Task: estimate the r²SCAN on HSE06 geometries result for the carbon–germanium complex (C_{i}–Ge_{Si}) in diamond cubic silicon (space group Fd-3m, cubic) (charge -1, spin 1/2, about Cs symmetry, nucleus: Si with 4 Si at 2.36 to 2.43 Å, 5.72 Å from the atom with the most spin).
Answer: N↑ − N↓ in the atom's Voronoi cell 0.041 electrons

Task: estimate the r²SCAN+rVV10 in VASP result for AlMe2Cl adsorbed on bare In0.5Ga0.5As(110) (coverage 0.69 per nm², intact) (remark: this method missed its lab check; the alloy is an ordered stand-in).
Answer: adsorption energy referenced to ½ [Me2AlCl]2 -0.97 eV

Q: What does optB86b-vdW on r²SCAN geometries give for ruthenium diffusing by the vacancy mechanism in titanium disilicide (space group Fddd, orthorhombic) (Ti-site substitutional–vacancy pair, vacancy also on the Ti site, a shortest and c longest axis) (remark: not checked against measurements)?
A: The E_b(solute–vacancy), with E_b > 0 for attraction is 0.36 eV.

Task: estimate the a collision-limit estimate on r²SCAN-D4//PBE0-D3(BJ) with Lindemann falloff result for the gas-phase reaction cyclo[CH2CH2CH2CHCH] → cyclo[CH2CHCH2CHCH] + H (remark: not checked against measurements).
Answer: log10 of an upper bound on the rate constant in s⁻¹ at 300 °C, in 100 Pa of N2 -17.6

Q: What does HSE give for lanthanum at the silicon position (LaSi) in beta-silicon nitride (space group P6_3/m, hexagonal) (remark: this charge state isn't settled)?
A: The distance between La and its nearest neighbor N in the -2 charge state is 2.32 Å and the off-center displacement of La (charge state -2) is 2.22 Å.

Task: estimate the B2GP-PLYP-D3(BJ)//ωB97X-D3(BJ) result for the gas-phase dissociative electron attachment e⁻ + Ni(EtCp)F → NiF⁻ + EtCp (remark: not checked against measurements; a ground state's spin is unsure).
Answer: thermodynamic threshold (T = 0 K) 2.17 eV

Task: estimate the r²SCAN+rVV10 result for an isolated ZrO2(111) slab of 3 cation planes built from the cubic P-43m phase (bare slab, symmetry preserved) (remark: not checked against measurements; keeps its phase only while its symmetry is held).
Answer: E_surf (mean of both faces) 1.4 J/m2, energy above the bulk monoclinic (P21/c) polymorph 739.4 meV per cation, ΔE above the lowest-energy configuration found for the same film 8 meV per cation and size of the vacuum-level shift from one face to the other 0.05 eV

Q: What does HISS give for a Ge dangling bond (backed by two O and one Ge) with added H near the interface of GeO2 on Ge(001) (model 2) (distance from interface 1 into the amorphous GeO2: 1.2 Å) (remark: one site in one model; a lower structure may be missing; not checked against measurements)?
A: The H binding energy at fixed charge state q = 0 (free-atom reference, positive = bound) is 3.37 eV, the H binding energy with respect to the isolated atom, Fermi energy at the valence-band edge of Ge (positive if binding is favourable) is 2.62 eV, the hydrogen binding energy referenced to the free atom for a Fermi level in the middle of the germanium band gap (positive when bound) is 3.08 eV and the binding energy referenced to a single H atom in vacuum (n-type limit with E_F at the Ge CBM, positive for exothermic binding) is 3.10 eV.

Task: estimate the PBEsol on HSE06 geometries result for N on O's site in HfZrO4 (space group Pc) (polar orthorhombic phase, Hf and Zr in alternate (001) planes, charge +2, spin 1/2, on the O site with 2 Hf and 1 Zr at a mean 2.11 Å, about C1 symmetry).
Answer: total hafnium spin population 0.02 electrons, total nitrogen spin population 0.68 electrons, total oxygen spin population 0.29 electrons and total zirconium spin population 0.01 electrons

Q: What does PBEsol on HSE06 geometries give for the vacancy–hafnium complex (VGa–HfIn) in IGZO (space group P2/m, monoclinic) (Ga and Zn ordered in rows, charge -1, spin 1/2, on the In site with 6 O at a mean 2.19 Å, about C1 symmetry, nucleus: Zn with 4 O at 1.95 to 2.00 Å, 1.96 Å from the atom with the most spin, the lower in isotropic coupling's size of 2 such)?
A: The eQV_zz/h (⁶⁷Zn) is 9.91 MHz and the N↑ − N↓ in the atom's Voronoi cell is 0.020 electrons.

Q: What does ωB97M-V//ωB97X-D3(BJ) give for the gas-phase dissociative electron attachment e⁻ + nPrSH → C2H5 + CH2SH⁻ (parent molecule: 1-propanethiol) (remark: not checked against measurements)?
A: The thermodynamic threshold (T = 0 K) is 2.94 eV.

Task: estimate the r²SCAN+rVV10 result for the reaction P=O + NH3 → P(NH2)-OH of one molecule with one P=O bond in B/P co-doped amorphous silica (3 B and 2 P per 14 Si, Si28B6P4O75 supercell) (at one 1.45 Å bond picked as typical, with the attacked P bonded to O at 1.45, O at 1.56, O at 1.57 and O at 1.58 Å, and the double bond's O to 1 P, at the transition state) (remark: the glass is a bond-switching model).
Answer: net charge on the attacked P by Bader partitioning 3.72 e, net charge of the double-bond O atom (Bader partitioning) -1.41 e, net Bader charge on the reacting molecule's N -1.40 e and Bader charge q(H) of the transferred atom 0.58 e

Task: estimate the r²SCAN+rVV10 result for the reaction Ru(tmm)(CO)3 → Ru(tmm)(CO)2* + CO* (Ru(tmm)(CO)3 = tricarbonyl(trimethylenemethane)ruthenium) at a full inhibitor layer of aniline (bound by aniline → C6H6N* + ½ H2; 4.5 per nm²), less one molecule per cell, on clean TiN (100) facet (1.78 nm² periodic slab model) (remark: not checked against measurements).
Answer: final-state energy with products adsorbed, relative to reactants at infinite separation 0.11 eV

Task: estimate the rev-vdW-DF2 result for the reaction 13/3 [Al(CH3)2Cl]2(g) + TiI4(g) → Al3Ti(s) + 13/3 Al(CH3)Cl2(g) + 4/3 AlI3(g) + 13 CH3(g) (remark: this method missed its lab check, putting depositions too far uphill).
Answer: reaction energy from total electronic energies 28.90 eV, reaction free energy at 200 °C with each gas at 1 bar 18.08 eV, reaction free energy at 300 °C with each gas at 1 bar 16.13 eV and reaction free energy at 400 °C with each gas at 1 bar 14.21 eV

Task: estimate the r²SCAN+rVV10 result for the reaction SiMe2(NMe2)2 → SiMe2(NMe2)* + NMe2* (SiMe2(NMe2)2 = bis(dimethylamino)dimethylsilane) on amorphous MoO3 with 4.1 OH per nm² (a model of molybdenum's native oxide) (1.46 nm² cell) (remark: this method missed its lab check on barriers; a structure isn't fully relaxed; an electron probably moves on adsorption; one patch of a glass that a learned potential made; the adsorbed molecule is an ion).
Answer: energy barrier with respect to the adsorbed state 1.01 eV

Q: What does ωB97M-V/SMD//B3LYP-D4 with no outer waters give for Cl⁻ binding to [CoCl2(H2O)4]⁺ in water (giving [CoCl3(H2O)3] + H2O) (remark: this method missed its lab check; the method's mean absolute error on like measurements is 8.1 log units; a closed shell was kept, though an open one is lower)?
A: The log10 of the association constant at 25 °C is 9.4 and the Δ_rG⦵(25 °C) is -53.4 kJ/mol.

Q: What does HSE06-D3//r²SCAN+rVV10 give for SiMe3(NMe2) adsorbed on α-cristobalite SiO2(101) with 4.9 F per nm² (coverage 0.61 per nm², intact) (remark: not checked against measurements)?
A: The adsorption energy (negative if bound) is -0.49 eV.

Task: estimate the r²SCAN+rVV10 result for cobalt at the cadmium position (CoCd) in wurtzite cadmium(II) sulfide.
Answer: Bader charge of the Co atom in charge state +1 1.08 e and Bader charge of the Co atom in charge state 0 0.98 e

Task: estimate the r²SCAN+rVV10 result for the reaction Ti-O + NH3 → Ti-NH2 + H-O of one molecule with one Ti-O bond in amorphous TiO2 (at one 1.82 Å bond picked as typical, with the attacked Ti bonded to 5 O, and the leaving O to 2 Ti at an angle of 146° to the bond) (remark: not checked against measurements; a learned potential made the glass; other bonds change too; the search is unsure in glasses with a metal).
Answer: relative energy ΔE of the reactant complex (free gas + empty glass = 0) 1.01 eV

Q: What does r²SCAN give for an unsupported (100) film with a thickness of 0.61 nm, made of scandium trialuminide (space group Pm-3m, cubic) (3 atomic layers, Al-terminated on both sides, ordered F adlayer of 6 atoms/nm² on the top surface)?
A: The relaxed interlayer spacing d_1,2 (layers numbered from the top) is 2.006 Å and the relaxed interlayer spacing d_2,3 (layers numbered from the top) is 2.053 Å.

Q: What does harmonic transition-state theory on rev-vdW-DF2 give for the reaction Rh(C2H4)(acac)* → Rh(acac)* + C2H4* on Rh(111) (acac: acetylacetonate) (remark: this method missed its lab check on barriers; the saddle has no imaginary mode on a rigid slab)?
A: The log10(k_f/s⁻¹) at 200 °C is 10.7, the log10(k_f/s⁻¹) at 300 °C is 11.1, the log10(k_f/s⁻¹) at 400 °C is 11.5 and the log10 k_b (s⁻¹ per site, unit coverages) at 300 °C is 12.0.

Q: What does RPBE//r²SCAN+rVV10 give for the etch reaction 1/2 In2O3(s) + 3 Htfac(g) → In(tfac)3(g) + 1.5 H2O(g) (tfac = trifluoroacetylacetonate) of In2O3 bulk (space group Ia-3) (remark: only r2SCAN+rVV10 has a lab check's verdict)?
A: The ΔE_overall per atom removed is -0.18 eV.

Task: estimate the CCSD(T)//ωB97X-D3(BJ) result for the gas-phase dissociative ionization e⁻ + AlF(NH2) → AlF + NH2⁺ + 2 e⁻ (remark: not checked against measurements).
Answer: thermodynamic threshold (T = 0 K) 13.46 eV

Task: estimate the r²SCAN+rVV10 result for orthorhombic HfO2 (space group Pbca, antipolar) (coherent with the (001) plane of the polar phase at -2% biaxial strain, in its own most stable orientation) (remark: not checked against measurements).
Answer: smallest pseudocubic lattice constant 4.918 Å, b_pc (a_pc ≤ b_pc ≤ c_pc) 5.126 Å and longest pseudocubic lattice parameter 5.224 Å